formula, space group, case, functional, remark, formation energy for EF in the middle of the band gap [eV], stable charge state q at midgap EF [e]
cubic Al8SbAs7, F-43m, "substitutional W on the Al site, an ordered alloy, on the 16e site with 3 As + 1 Sb neighbours at a mean 2.49 Å, with the pure elements as reservoirs", r2SCAN with HSE06 band edges, not checked against measurements, 3.69, 1
cubic TiSrO3, Pm-3m, "substitutional Sc on the Sr site, with the pure elements as reservoirs", r2SCAN with HSE06 band edges, not checked against measurements, -0.85, 1